Calculated properties

When KS8 [I-4m2] is calculated with LDA, the V/N is 26 A^3/atom.
We ran HSE on CaY2O4 [Fd-3m] and found that its calculated smallest direct gap is 5.917 eV.